First-principles data

Q: What does DFT (r2SCAN) give for KAu(N3)4 (C2/c)?
A: The mean Bader basin volume (K) is 20.9 Å³, the mean Bader basin volume (Au) is 21.0 Å³ and the mean Bader basin volume (N) is 14.4 Å³.

Q: What does DFT (r2SCAN) give for K2Nb3O5Cl7 (C2/c)?
A: The field gradient Vzz (K) is 0.85 ×10²¹ V/m², the field gradient's asymmetry (K) is 0.95, the quadrupole coupling size (K) is 1.24 MHz and the highest NQR line (K) is 0.707 MHz.

Task: estimate the r2SCAN+U+rVV10 shifted to the HSE06 gap result for Cs4MnSbCl12 (P4/mmm).
Answer: computed onset above band gap 0.12 eV, onset of direct absorption at 10 per μm 2.36 eV, direct absorption at 589 nm 0.66 per μm and efficiency of an ideal solar cell 0.5 μm thick by direct absorption 15.4 %

Q: What does DFT (r2SCAN) give for W2MoB (Cmcm, No. 63)?
A: The mean Bader basin volume (W) is 14.7 Å³, the mean Bader basin volume (Mo) is 14.2 Å³ and the mean Bader basin volume (B) is 9.4 Å³.

Q: What does r2SCAN+rVV10 give for Bi2Sn3Te6 (R-3m, No. 166)?
A: The distance to the next valence band is 0.30 eV.

Task: estimate the r2SCAN+rVV10 result for MgHgCd2Se4 (I-42m).
Answer: elastic constant (C11) 62.9 GPa, elastic constant (C12) 47.2 GPa, elastic constant (C13) 47.4 GPa, elastic constant (C33) 64.1 GPa, elastic constant (C44) 21.8 GPa and elastic constant (C66) 21.8 GPa

Q: What does DFT (r2SCAN) give for Ta2Ru3Rh3 (Pmmm, No. 47)?
A: The shear modulus is 149 GPa, the Young's modulus is 382 GPa, the Poisson ratio is 0.28, the density is 14 g/cm³, the hydrostatic bulk modulus is 292 GPa and the universal anisotropy index is 0.87.

Q: What does r2SCAN+U+rVV10 give for NH4Fe(SO4)2·2H2O (P1, No. 1)?
A: The computed band gap is 2.34 eV.